Computed values

With ωB97X-D3(BJ), we obtain for gaseous SbH2Cl⁺ (doublet, rearranged, cation of: chlorodihydridoantimony) a smallest Sb–H separation of 1.699 Å and a R_Sb–Cl of 2.596 Å.
Calculations on gaseous SbH2(NHMe) (name: dihydrido(methylamido)antimony) with ωB97X-D3(BJ) yield a minimum Sb–H distance between central atom and ligand of 1.704 Å, a longest Sb–H distance from the central atom to a ligand of 1.718 Å, a R_Sb–N of 2.016 Å, a θ_H-Sb-H of 90 °, a smallest H–Sb–N bond angle of 93 ° and a largest angle subtended at Sb by H and N of 98 °.